Formula & Symmetry & Method & Remark & Result \\
\hline
Pt (100) (Fm-3m)/BN (110) (F-43m) & - & r²SCAN+rVV10 & this method failed a lab check: work of separation & ideal work of separation (W_sep) 1.99 J/m2 \\
Au (111) coating on Si-terminated La2SiO5 (010) (X1 oxyorthosilicate type) & - & r²SCAN+rVV10 & this method failed a lab check: a work of adhesion's change between two substrates & separation work 0.680 J/m2; W_adh (upper limit 2 × metal surface energy) 0.682 J/m2; equilibrium wetting angle θ_eq 116 ° \\
hexagonal scandium(III) selenite & P63/m, No. 176 & DD-RSH-CAM with spin-orbit coupling & - & calculated band-gap energy 8.0 eV \\
RuS2 (100) (Pa-3) grown on LiF (100) (Fm-3m) & - & r²SCAN+rVV10 with HSE06 band edges & - & E_v(RuS2) - E_v(LiF) 3.35 eV; E_c(RuS2) - E_c(LiF) -6.75 eV \\